crystal & system & functional & remark & result \\
\hline
amorphous In-Ga-Zn-O (In:Ga:Zn = 5:1:6) & O atom (bonded to 1 In, 1 Ga and 1 Zn; 3.70 Å from the defect) at interstitial H (charge -1; as a hydroxyl; nearest metals Zn at 2.3 Å, Zn at 2.4 Å, Zn at 2.5 Å, In at 2.9 Å and Zn at 2.9 Å) & DFT (r2SCAN) & such values missed their lab check; a learned potential made the glass; it may ionize in a larger cell; metals trap two of the electrons, and in HSE06 such forms are almost never as stable as charge +1; includes a lasting rearrangement of the glass & ¹⁷O quadrupolar coupling constant C_Q 5.16 MHz; η (EFG) 0.27 \\
amorphous Ga-Zn oxide (Ga:Zn = 5:1) & O atom (bonded to 2 Ga and 1 Zn; 3.02 Å from the defect) at an O vacancy (charge 0; the missing O was bonded to 3 Ga; nearest metals Ga at 1.5 Å, Ga at 1.5 Å, Ga at 2.4 Å, Ga at 2.9 Å and Ga at 3.3 Å) & HSE06 on r2SCAN geometries & such values missed their lab check; a learned potential made the glass & ¹⁷O quadrupolar coupling constant C_Q 6.52 MHz \\
amorphous In-Ga-Zn-O (In:Ga:Zn = 2:1:2) & O atom (bonded to 2 Ga and 2 Zn; 3.10 Å from the defect) at an O vacancy (charge 0; the missing O was bonded to 2 In and 1 Zn; nearest metals In at 1.7 Å, In at 1.9 Å, Zn at 2.0 Å, Zn at 2.9 Å and Ga at 3.6 Å) & HSE06 on r2SCAN geometries & such values missed their lab check; a learned potential made the glass & ¹⁷O quadrupolar coupling constant C_Q -2.27 MHz \\
amorphous In-Ga-Zn oxide (In:Ga:Zn = 1:4:1) & O atom (bonded to 2 Ga and 1 Zn; 3.01 Å from the defect) at interstitial H (charge -1; as a hydroxyl; nearest metals Ga at 2.4 Å, Zn at 2.5 Å, Ga at 2.8 Å, In at 2.8 Å and Zn at 3.0 Å) & HSE06 on r2SCAN geometries & such values missed their lab check; a learned potential made the glass; metals trap two of the electrons, and in HSE06 such forms are almost never as stable as charge +1 & ¹⁷O quadrupolar coupling constant C_Q 4.86 MHz \\
amorphous In-Ga-Zn oxide (In:Ga:Zn = 10:1:1) & O atom (bonded to 3 In and 1 Zn; 3.32 Å from the defect) at an O vacancy with one H 2.6 Å away (charge -1; as H on metal; the missing O was bonded to 3 In; the metals nearest to the vacant site are In at 1.9 Å, In at 2.2 Å, In at 2.3 Å, In at 2.9 Å and Zn at 3.2 Å) & LAK on r2SCAN geometries & such values missed their lab check; a learned potential made the glass; it may ionize in a larger cell; metals trap two of the electrons, and in HSE06 such forms are almost never as stable as charge +1 & ¹⁷O quadrupolar coupling constant C_Q 1.46 MHz \\
amorphous gallium-zinc oxide (1:5 Ga:Zn) & O atom (bonded to 2 Ga and 1 Zn; 3.26 Å from the defect) at interstitial H (charge -1; as H on metal; nearest metals Zn at 1.6 Å, Zn at 1.7 Å, Zn at 2.8 Å, Zn at 3.1 Å and Zn at 3.2 Å) & LAK on r2SCAN geometries & such values missed their lab check; a learned potential made the glass; usually not the lowest form at this charge; includes a lasting rearrangement of the glass; the sign means little, as η is near 1 & ¹⁷O quadrupolar coupling constant C_Q 4.40 MHz \\
amorphous In-Zn oxide (In:Zn = 2:1) & O atom (bonded to 4 In at 2.07 to 2.34 Å), defect-free, quenched sample 8 & LAK on r2SCAN geometries & such values missed their lab check; a learned potential made the glass & ¹⁷O quadrupolar coupling constant C_Q 2.68 MHz \\
amorphous In-Ga-Zn-O (In:Ga:Zn = 1:3:2) & O atom (bonded to 2 In and 1 Ga; 3.15 Å from the defect) at interstitial H (charge -1; as a hydroxyl; nearest metals Ga at 2.4 Å, Zn at 2.4 Å, In at 2.7 Å, Ga at 3.0 Å and Ga at 3.0 Å) & DFT (r2SCAN) & such values missed their lab check; a learned potential made the glass; metals trap two of the electrons, and in HSE06 such forms are almost never as stable as charge +1 & ¹⁷O quadrupolar coupling constant C_Q 4.97 MHz; η (EFG) 0.35 \\
amorphous indium-zinc oxide (1:3 In:Zn) & O atom (bonded to 3 In at 2.03 to 2.10 Å), pristine, quenched model 7 & LAK on r2SCAN geometries & such values missed their lab check; a learned potential made the glass & ¹⁷O quadrupolar coupling constant C_Q 3.55 MHz \\
a-InGaZnO4 at a low density of 5.53 g/cm³ & O atom (bonded to 2 In, 1 Ga and 1 Zn; 3.79 Å from the defect) at interstitial H (charge +1; as a hydroxyl; nearest metals In at 2.5 Å, In at 2.6 Å, Ga at 2.9 Å, In at 3.2 Å and In at 3.5 Å) & DFT (r2SCAN) & such values missed their lab check; a learned potential made the glass & ¹⁷O quadrupolar coupling constant C_Q 1.96 MHz; η (EFG) 0.84 \\
amorphous In-Ga-Zn-O (In:Ga:Zn = 1:1:2) & O atom (bonded to 1 In, 1 Ga and 1 Zn at 1.81 to 2.15 Å), pristine, quenched model 7 & LAK on r2SCAN geometries & such values missed their lab check; a learned potential made the glass & ¹⁷O quadrupolar coupling constant C_Q 4.15 MHz \\
amorphous indium-gallium oxide (2:1 In:Ga) & O atom (bonded to 2 In and 2 Ga; 2.91 Å from the defect) at an O vacancy holding two H (charge 0; as two H on metals; the missing O was bonded to 1 In and 2 Ga; nearest metals Ga at 1.9 Å, Ga at 2.0 Å, In at 2.5 Å, In at 3.1 Å and In at 3.3 Å) & DFT (r2SCAN) & such values missed their lab check; a learned potential made the glass & ¹⁷O quadrupolar coupling constant C_Q 1.25 MHz; η (EFG) 0.84 \\
amorphous indium-gallium oxide (3:1 In:Ga) & O atom (bonded to 4 In at 2.11 to 2.58 Å), pristine, quenched model 7 & LAK on r2SCAN geometries & such values missed their lab check; a learned potential made the glass & ¹⁷O quadrupolar coupling constant C_Q 3.26 MHz \\
amorphous indium-gallium oxide (1:1 In:Ga) & O atom (bonded to 1 In and 2 Ga; 2.68 Å from the defect) at an O vacancy holding one H (charge -1; as H on metal; the missing O was bonded to 3 In and 1 Ga; nearest metals Ga at 1.9 Å, In at 2.4 Å, In at 2.6 Å, In at 2.7 Å and In at 3.1 Å) & LAK on r2SCAN geometries & such values missed their lab check; a learned potential made the glass; it may ionize in a larger cell; metals trap two of the electrons, and in HSE06 such forms are almost never as stable as charge +1; includes a lasting rearrangement of the glass & ¹⁷O quadrupolar coupling constant C_Q 5.60 MHz \\
amorphous In-Zn oxide (In:Zn = 1:2) & O atom (bonded to 2 In and 2 Zn; 3.02 Å from the defect) at an O vacancy (charge +2; the missing O was bonded to 3 In and 1 Zn; nearest metals In at 2.2 Å, Zn at 2.2 Å, In at 2.5 Å, In at 2.5 Å and Zn at 3.2 Å) & LAK on r2SCAN geometries & such values missed their lab check; a learned potential made the glass; includes a lasting rearrangement of the glass & ¹⁷O quadrupolar coupling constant C_Q -3.77 MHz \\
amorphous In-Ga-Zn oxide (In:Ga:Zn = 1:2:1) & O atom (bonded to 1 In, 2 Ga and 1 Zn at 1.87 to 2.25 Å), defect-free, quenched sample 6 & LAK on r2SCAN geometries & such values missed their lab check; a learned potential made the glass & ¹⁷O quadrupolar coupling constant C_Q 1.63 MHz \\